Relaxed structures from a DFT study of S on As's site at the As core of the Frank partial of vacancy type in GaAs (F-43m)

They can include metastable forms and reference structures, such as a clean host or a free molecule. Learned potentials proposed many of the starting structures, and made any amorphous part.

The defect in the dipole's cell (As307Ga308S, charge -2, net moment 1 μB), relaxed in r2SCAN:
616
Lattice="21.3215 -21.2769 -1.8854 20.0624 21.2769 1.9412 0 0 16.0337" pbc="T T T"
Ga 10.266 -3.727 -0.058
As 24.045 -11.9 0.044
Ga 26.395 -11.102 0.013
As 26.346 -8.622 0.03
Ga 21.732 -7.779 0.049
Ga 28.577 -7.599 0.006
Ga 14.83 -7.431 0.04
As 33.091 -7.371 0.048
Ga 7.858 -6.7 0.034
As 21.72 -5.33 0.046
As 28.513 -5.19 0.025
As 14.855 -5.002 0.034
Ga 24.023 -4.566 0.04
Ga 17.197 -4.36 0.045
As 7.895 -4.243 0.02
Ga 30.553 -3.86 0.041
Ga 3.338 -3.016 0.018
As 24.098 -2.128 0.036
Ga 29.53 -1.687 0.034
Ga 19.561 -1.192 0.044
Ga 26.356 -1.229 0.021
Ga 12.658 -0.871 0.049
As 3.462 -0.538 0.021
As 37.716 -0.348 0.045
As 19.127 -18.348 0.084
Ga 21.522 -17.594 0.086
As 21.643 -15.132 0.065
Ga 24.024 -14.368 0.051
Ga 16.973 -14.116 0.071
As 17.031 -11.653 0.063
Ga 19.383 -10.969 0.06
Ga 12.444 -10.446 0.064
As 19.405 -8.517 0.054
As 12.462 -8.001 0.068
Ga 35.286 -6.223 0.06
As 35.288 -3.703 0.053
Ga 37.645 -2.842 0.054
As 17.252 -1.937 0.053
As 12.71 1.444 0.774
Ga 29.82 -10.602 1.928
As 9.768 9.874 1.938
Ga 11.647 11.425 1.945
Ga 27.591 -14.338 2.036
As 27.59 -11.822 2.026
Ga 22.876 -11.075 2.048
As 22.88 -8.612 2.049
As 29.79 -8.125 2.032
Ga 25.199 -7.802 2.033
As 8.963 -7.613 2.045
Ga 11.321 -7.027 2.04
Ga 31.897 -6.736 2.049
As 25.169 -5.341 2.04
As 11.332 -4.566 2.032
Ga 27.417 -4.38 2.03
As 4.479 -3.895 2.023
Ga 6.865 -3.256 2.038
Ga 34.057 -2.912 2.05
As 20.677 -2.035 2.048
As 27.716 -1.945 2.034
As 13.74 -1.806 2.046
Ga 22.985 -1.269 2.042
Ga 16.088 -1.104 2.034
As 7.082 -0.765 2.021
As 34.07 -0.29 2.037
Ga 4.767 0.237 1.995
Ga 38.963 0.451 2.047
Ga 31.874 0.996 2.023
As 22.97 1.161 2.032
As 16.227 1.301 2.042
Ga 25.277 1.943 2.024
Ga 18.495 2.086 2.029
As 4.963 2.727 1.987
Ga 7.375 3.454 2.007
As 32.161 3.475 2.013
Ga 34.55 4.026 2.018
As 25.278 4.348 2.013
As 18.465 4.516 2.008
As 11.325 4.589 1.965
Ga 27.63 4.908 2.01
Ga 13.73 5.274 2.014
Ga 20.767 5.285 2.005
As 7.49 5.98 1.953
As 34.672 6.507 2.007
Ga 9.922 6.658 1.977
As 27.718 7.338 1.997
As 13.927 7.688 1.961
As 20.813 7.722 1.987
Ga 30.102 7.838 1.999
Ga 23.132 8.453 1.99
Ga 16.209 8.571 1.964
As 30.131 10.289 1.99
As 23.173 10.892 1.977
As 16.28 11.024 1.961
Ga 25.516 11.563 1.981
Ga 18.586 11.841 1.968
As 25.552 14.004 1.969
As 18.626 14.302 1.955
Ga 20.963 15.071 1.961
As 21.03 17.531 1.95
As 22.707 -18.426 2.094
Ga 17.958 -17.496 2.087
As 25.209 -15.176 2.054
As 18.099 -15.021 2.073
Ga 20.471 -14.294 2.068
As 20.527 -11.83 2.06
As 13.565 -11.358 2.065
Ga 15.922 -10.739 2.067
As 15.939 -8.29 2.065
Ga 18.288 -7.645 2.058
As 18.298 -5.205 2.058
Ga 20.614 -4.476 2.05
Ga 13.738 -4.194 2.053
As 31.888 -4.223 2.05
As 12.667 1.528 3.276
Ga 14.976 2.144 3.94
As 12.9 10.815 3.947
As 17.509 17.602 3.946
As 19.976 20.864 3.944
Ga 26.362 -11.081 4.03
As 26.329 -8.61 4.047
As 12.456 -7.966 4.039
Ga 28.55 -7.576 4.034
As 28.503 -5.173 4.043
Ga 24.026 -4.574 4.047
Ga 3.354 -2.993 4.027
As 24.095 -2.133 4.048
As 17.222 -1.915 4.046
Ga 29.525 -1.685 4.016
Ga 19.538 -1.182 4.04
Ga 26.352 -1.233 4.041
Ga 12.63 -0.798 4
As 3.501 -0.513 4.007
As 37.715 -0.351 4.048
Ga 1.175 0.378 3.994
As 30.532 0.506 4.032
Ga 35.366 0.522 4.032
As 26.38 1.147 4.039
Ga 21.831 2.002 4.032
As 8.541 2.57 4.024
As 35.632 3.049 4.025
Ga 10.964 3.325 4.026
Ga 3.788 3.621 3.981
As 28.726 4.108 4.034
As 21.872 4.436 4.015
As 15.021 4.543 3.963
Ga 31.119 4.469 4.03
Ga 24.184 5.175 4.029
Ga 17.312 5.351 3.99
As 31.218 6.922 4.01
Ga 33.588 7.463 4.014
As 24.251 7.601 3.994
As 17.377 7.783 3.97
Ga 26.597 8.247 3.979
Ga 12.781 8.39 3.991
Ga 19.684 8.566 3.984
As 26.638 10.676 3.979
As 19.733 11.014 3.974
Ga 29.015 11.213 3.991
Ga 15.132 11.805 3.975
Ga 22.059 11.765 3.979
As 22.107 14.218 3.968
As 15.159 14.281 3.953
Ga 24.459 14.918 3.977
Ga 17.471 15.134 3.959
Ga 19.876 18.387 3.953
As 19.127 -18.349 4.094
Ga 21.521 -17.597 4.096
As 21.632 -15.134 4.076
Ga 24.005 -14.368 4.062
Ga 16.977 -14.121 4.077
As 24.028 -11.901 4.057
As 17.035 -11.657 4.068
Ga 19.389 -10.972 4.067
Ga 12.447 -10.416 4.055
As 19.407 -8.519 4.061
Ga 21.736 -7.784 4.055
Ga 14.822 -7.4 4.077
As 33.072 -7.402 4.065
Ga 7.859 -6.681 4.052
Ga 35.278 -6.239 4.066
As 21.722 -5.334 4.053
As 14.835 -4.966 4.094
Ga 17.18 -4.339 4.058
As 7.9 -4.223 4.052
Ga 30.55 -3.856 4.052
As 35.283 -3.714 4.053
Ga 10.259 -3.648 4.089
Ga 37.641 -2.847 4.061
Ga 8.291 0.053 4.052
As 19.528 1.252 4.064
As 10.952 6.848 4.144
As 10.33 -1.269 4.592
Ga 28.6 1.819 4.79
As 7.42 6.176 5.949
Ga 9.535 7.624 5.875
As 9.538 10.094 5.925
Ga 27.41 -4.367 6.048
As 4.489 -3.874 6.032
Ga 6.861 -3.177 6.049
As 27.73 -1.936 6.044
Ga 22.961 -1.278 6.047
Ga 16.127 -1.035 6.046
As 34.13 -0.321 6.045
Ga 4.726 0.301 6.016
Ga 31.933 0.876 6.032
As 22.921 1.152 6.035
Ga 25.2 1.905 6.03
Ga 18.332 2.108 6.039
As 4.977 2.796 5.99
As 32.159 3.412 6.021
Ga 7.398 3.607 6.003
Ga 34.537 4.017 6.028
As 25.313 4.332 6.018
As 18.431 4.536 6.014
Ga 27.65 5.046 6.015
Ga 13.83 5.13 6.003
Ga 20.745 5.278 6.012
As 34.674 6.5 6.02
As 27.704 7.44 6.004
As 13.998 7.58 5.953
As 20.822 7.719 5.985
Ga 30.105 7.862 6.008
Ga 16.243 8.53 5.999
Ga 23.139 8.458 5.993
As 30.14 10.309 5.999
As 23.18 10.897 5.984
As 16.293 10.993 5.972
Ga 11.688 11.383 5.954
Ga 25.526 11.551 5.989
Ga 18.593 11.839 5.979
As 25.561 13.999 5.982
As 18.631 14.302 5.964
Ga 20.97 15.078 5.97
As 21.043 17.539 5.958
As 22.708 -18.424 6.107
Ga 17.958 -17.495 6.095
As 25.168 -15.171 6.087
As 18.102 -15.018 6.085
Ga 20.477 -14.293 6.086
Ga 27.52 -14.324 6.062
As 20.528 -11.83 6.074
As 27.526 -11.81 6.068
As 13.558 -11.338 6.068
Ga 22.877 -11.075 6.071
Ga 15.923 -10.751 6.072
Ga 29.708 -10.561 6.053
As 22.877 -8.612 6.063
As 15.943 -8.308 6.067
As 29.771 -8.097 6.06
Ga 25.193 -7.801 6.059
As 8.983 -7.607 6.051
Ga 18.288 -7.644 6.064
Ga 11.363 -7.077 6.06
Ga 31.898 -6.729 6.066
As 25.167 -5.34 6.054
As 18.293 -5.205 6.06
As 11.372 -4.649 6.058
Ga 20.609 -4.48 6.055
As 31.886 -4.218 6.059
Ga 13.701 -3.99 6.067
Ga 34.073 -2.929 6.058
As 20.649 -2.041 6.051
As 13.771 -1.536 6.08
As 6.995 -0.654 6.059
Ga 38.967 0.448 6.053
As 15.993 1.377 6.061
As 12.054 3.46 6.231
Ga 28.599 1.823 7.263
As 10.37 -1.217 7.494
As 10.666 6.96 7.889
As 12.882 10.702 7.95
As 19.995 20.867 7.948
Ga 7.87 -6.669 8.046
As 14.835 -4.962 8.036
As 7.919 -4.209 8.033
Ga 10.273 -3.605 8.015
Ga 3.361 -2.979 8.031
As 24.095 -2.13 8.05
Ga 26.352 -1.229 8.038
As 3.508 -0.495 8.034
Ga 8.379 0.165 8.011
Ga 1.176 0.38 8.019
As 30.53 0.512 8.031
As 26.381 1.152 8.025
As 19.528 1.256 8.016
Ga 21.83 2.005 8.034
As 8.603 2.805 8.018
As 35.633 3.047 8.032
Ga 3.79 3.628 7.993
As 28.725 4.116 8.002
Ga 10.695 4.432 8.029
As 21.871 4.44 8.018
Ga 31.12 4.47 8.009
Ga 24.184 5.177 8.002
Ga 17.345 5.352 8.047
As 31.219 6.924 8.009
Ga 33.585 7.477 8.016
As 24.248 7.605 8.005
As 17.442 7.782 7.991
Ga 12.824 8.236 7.952
Ga 26.595 8.25 8.025
Ga 19.731 8.575 7.993
As 26.64 10.68 8.005
As 19.755 11.023 7.98
Ga 29.016 11.221 8.002
Ga 15.115 11.77 7.964
Ga 22.075 11.777 7.986
As 22.119 14.231 7.975
As 15.147 14.258 7.957
Ga 24.469 14.936 7.979
Ga 17.465 15.125 7.963
As 17.507 17.598 7.953
Ga 19.88 18.389 7.959
As 19.126 -18.348 8.102
Ga 21.52 -17.593 8.107
As 21.639 -15.131 8.101
Ga 24.015 -14.364 8.111
Ga 16.978 -14.117 8.088
As 24.026 -11.898 8.09
As 17.036 -11.654 8.078
Ga 26.36 -11.084 8.102
Ga 19.389 -10.969 8.078
Ga 12.442 -10.423 8.078
As 26.325 -8.611 8.075
As 19.407 -8.517 8.069
As 12.455 -7.972 8.081
Ga 21.735 -7.781 8.069
Ga 28.535 -7.56 8.068
Ga 14.82 -7.398 8.054
As 33.077 -7.418 8.065
Ga 35.279 -6.247 8.074
As 21.721 -5.331 8.06
As 28.496 -5.16 8.059
Ga 24.025 -4.57 8.059
Ga 17.179 -4.331 8.058
Ga 30.546 -3.849 8.061
As 35.284 -3.719 8.068
Ga 37.641 -2.85 8.069
As 17.214 -1.906 8.061
Ga 29.524 -1.678 8.051
Ga 19.532 -1.179 8.056
Ga 12.64 -0.617 8.134
As 37.715 -0.353 8.059
Ga 35.367 0.522 8.056
As 15.068 4.54 8.051
Ga 14.917 2.137 8.178
As 12.573 1.743 8.838
Ga 9.462 7.598 9.873
Ga 11.702 11.361 9.949
As 4.497 -3.876 10.036
Ga 6.883 -3.214 10.027
As 7.119 -0.705 10.021
Ga 4.792 0.276 10.036
Ga 31.875 0.997 10.04
As 22.966 1.166 10.04
Ga 25.274 1.946 10.038
As 4.975 2.78 10.013
As 32.161 3.476 10.028
Ga 7.382 3.569 9.998
Ga 34.551 4.027 10.032
As 25.274 4.352 10.025
As 18.482 4.523 10.044
Ga 27.627 4.911 10.025
Ga 20.78 5.291 10.032
As 7.39 6.149 9.967
As 34.676 6.508 10.021
As 27.718 7.342 10.013
As 14.07 7.684 9.966
As 20.827 7.729 10.013
Ga 30.103 7.842 10.015
Ga 23.143 8.461 10.012
Ga 16.316 8.595 9.981
As 9.541 10.068 9.953
As 30.134 10.294 10.005
As 23.186 10.903 9.995
As 16.315 11.037 9.97
Ga 25.527 11.577 9.998
Ga 18.616 11.861 9.978
As 25.567 14.02 9.985
As 18.643 14.318 9.97
Ga 20.981 15.09 9.976
As 21.05 17.549 9.967
As 22.704 -18.426 10.115
Ga 17.956 -17.497 10.104
As 25.225 -15.177 10.124
As 18.099 -15.021 10.094
Ga 20.471 -14.294 10.101
Ga 27.617 -14.341 10.124
As 20.524 -11.83 10.088
As 27.592 -11.822 10.107
As 13.566 -11.358 10.071
Ga 22.872 -11.072 10.094
Ga 15.922 -10.737 10.076
As 22.876 -8.61 10.077
As 15.94 -8.287 10.065
As 29.782 -8.11 10.061
Ga 25.193 -7.798 10.083
As 8.97 -7.608 10.053
Ga 18.288 -7.639 10.069
Ga 11.326 -7.013 10.069
Ga 31.895 -6.732 10.065
As 25.165 -5.337 10.068
As 18.296 -5.199 10.059
As 11.336 -4.547 10.069
Ga 20.613 -4.471 10.061
Ga 27.409 -4.369 10.07
As 31.886 -4.221 10.058
Ga 13.734 -4.14 10.058
Ga 34.058 -2.912 10.062
As 20.672 -2.03 10.051
As 27.713 -1.936 10.057
As 13.724 -1.743 10.063
Ga 22.981 -1.265 10.053
Ga 16.081 -1.083 10.076
As 34.07 -0.29 10.05
Ga 38.962 0.451 10.057
As 16.228 1.319 10.056
Ga 18.495 2.092 10.051
Ga 13.96 5.283 10.081
Ga 29.812 -10.58 10.161
As 11.548 4.783 10.439
As 12.74 1.466 11.367
As 10.861 6.871 11.72
Ga 12.872 8.34 11.948
As 12.467 -7.989 12.046
As 7.899 -4.232 12.048
Ga 3.343 -3.004 12.03
Ga 29.527 -1.686 12.029
As 3.47 -0.524 12
Ga 1.155 0.378 12.007
As 30.534 0.505 12.049
Ga 35.366 0.522 12.046
Ga 21.845 2.004 12.049
Ga 15.024 2.127 11.993
As 8.548 2.509 12.001
As 35.631 3.049 12.041
Ga 3.787 3.62 12.011
As 28.727 4.109 12.048
As 21.884 4.438 12.039
Ga 31.12 4.469 12.044
Ga 24.194 5.178 12.049
As 31.218 6.922 12.024
Ga 33.589 7.463 12.025
As 24.256 7.605 12.016
As 17.398 7.782 12.016
Ga 26.6 8.251 11.998
Ga 19.703 8.572 12.016
As 26.642 10.681 11.995
As 12.896 10.777 11.971
As 19.743 11.02 11.991
Ga 29.02 11.216 12.005
Ga 15.134 11.789 11.967
Ga 22.069 11.773 11.995
As 22.117 14.229 11.983
As 15.157 14.269 11.965
Ga 24.471 14.933 11.989
Ga 17.471 15.129 11.97
As 17.507 17.599 11.961
Ga 19.875 18.388 11.965
As 19.975 20.865 11.951
As 19.125 -18.348 12.112
Ga 21.52 -17.596 12.118
As 21.642 -15.134 12.107
Ga 24.021 -14.369 12.116
Ga 16.971 -14.121 12.092
As 24.04 -11.902 12.098
As 17.029 -11.658 12.08
Ga 26.387 -11.099 12.112
Ga 19.38 -10.97 12.086
Ga 12.452 -10.433 12.066
As 26.342 -8.62 12.083
As 19.403 -8.518 12.074
Ga 21.73 -7.778 12.076
Ga 28.569 -7.589 12.089
Ga 14.83 -7.411 12.08
As 33.093 -7.366 12.065
Ga 7.861 -6.694 12.056
Ga 35.289 -6.221 12.076
As 21.718 -5.329 12.066
As 28.508 -5.182 12.071
As 14.852 -4.978 12.075
Ga 24.021 -4.565 12.068
Ga 17.196 -4.348 12.071
Ga 30.551 -3.858 12.067
As 35.288 -3.703 12.065
Ga 37.644 -2.841 12.075
As 24.095 -2.126 12.061
As 17.247 -1.925 12.056
Ga 19.558 -1.185 12.056
Ga 26.352 -1.227 12.061
Ga 12.67 -0.836 12.095
As 37.715 -0.347 12.061
Ga 8.229 0.016 12.119
As 19.546 1.248 12.075
As 26.38 1.153 12.054
Ga 11.01 3.049 12.076
As 15.08 4.524 12.084
Ga 17.365 5.348 12.052
Ga 10.27 -3.717 12.156
As 10.333 -1.305 12.791
Ga 28.602 1.819 12.806
As 9.787 9.867 13.874
Ga 11.639 11.437 13.949
Ga 29.976 -10.718 14.042
As 4.448 -3.914 14.042
Ga 6.818 -3.271 14.046
As 6.882 -0.766 14.033
Ga 4.638 0.249 14.03
Ga 31.935 0.876 14.048
Ga 25.206 1.907 14.049
As 4.954 2.717 14.009
Ga 7.38 3.417 14.013
As 32.158 3.411 14.037
Ga 34.535 4.016 14.043
As 25.32 4.333 14.037
Ga 27.656 5.045 14.032
Ga 20.771 5.277 14.045
As 7.52 5.919 13.985
Ga 10.034 6.189 13.994
As 34.669 6.499 14.033
As 27.706 7.439 14.021
As 13.937 7.616 14.005
As 20.823 7.718 14.019
Ga 30.107 7.859 14.023
Ga 16.219 8.549 14.014
Ga 23.141 8.458 14.017
As 30.141 10.306 14.013
As 23.177 10.896 14.003
As 16.28 11.007 13.986
Ga 25.525 11.548 14.005
Ga 18.587 11.837 13.99
As 25.559 13.996 13.995
As 18.626 14.3 13.979
Ga 20.965 15.072 13.983
As 21.034 17.534 13.972
As 22.712 -18.429 14.121
Ga 17.954 -17.495 14.113
As 25.258 -15.188 14.098
As 18.094 -15.018 14.101
Ga 27.679 -14.381 14.097
Ga 20.466 -14.293 14.101
As 27.665 -11.861 14.073
As 20.52 -11.828 14.09
As 13.557 -11.349 14.083
Ga 22.868 -11.069 14.088
Ga 15.921 -10.758 14.086
As 22.876 -8.606 14.079
As 15.946 -8.316 14.076
As 29.834 -8.202 14.056
Ga 25.194 -7.793 14.075
Ga 18.289 -7.653 14.08
As 8.975 -7.622 14.065
Ga 11.366 -7.154 14.073
Ga 31.893 -6.739 14.073
As 25.166 -5.333 14.07
As 18.301 -5.216 14.074
As 11.411 -4.734 14.067
Ga 20.614 -4.482 14.072
Ga 27.414 -4.367 14.067
As 31.891 -4.219 14.07
Ga 13.747 -4.083 14.076
Ga 34.074 -2.927 14.073
As 20.664 -2.045 14.066
As 27.733 -1.936 14.062
As 13.849 -1.64 14.085
Ga 22.972 -1.276 14.065
Ga 16.193 -1.069 14.076
As 34.132 -0.319 14.061
Ga 38.96 0.451 14.069
As 22.929 1.152 14.053
As 16.048 1.341 14.081
Ga 18.382 2.096 14.062
As 11.517 4.208 14.145
As 18.462 4.523 14.062
Ga 13.828 5.185 14.065
As 10.325 -1.315 15.34
Ga 28.602 1.819 15.28
S 10.598 7.48 15.884
Ga 8.203 -0.024 15.97
Ga 1.153 0.375 16.035
As 30.533 0.506 16.047
As 19.549 1.241 16.044
As 26.384 1.152 16.044
As 8.507 2.453 16.038
As 35.63 3.048 16.049
Ga 3.801 3.61 16.013
As 28.727 4.113 16.02
As 21.888 4.434 16.044
Ga 31.121 4.468 16.026
Ga 24.196 5.175 16.023
As 31.217 6.922 16.027
Ga 33.584 7.47 16.032
As 24.251 7.601 16.024
As 17.382 7.773 16.015
Ga 26.597 8.244 16.042
Ga 12.781 8.408 15.981
Ga 19.69 8.561 16.013
As 26.635 10.673 16.021
As 12.877 10.839 15.961
As 19.728 11.008 15.999
Ga 29.011 11.207 16.017
Ga 15.12 11.808 15.985
Ga 22.054 11.757 16.004
As 22.096 14.209 15.992
As 15.155 14.287 15.973
Ga 24.446 14.902 15.994
Ga 17.469 15.134 15.981
As 17.507 17.604 15.969
Ga 19.876 18.388 15.974
As 19.982 20.866 15.963
Ga 35.366 0.521 16.074
Ga 21.847 1.999 16.057
As 14.999 4.534 16.087
Ga 17.308 5.34 16.054
Ga 15.007 2.136 16.164
Ga 10.936 3.053 16.196
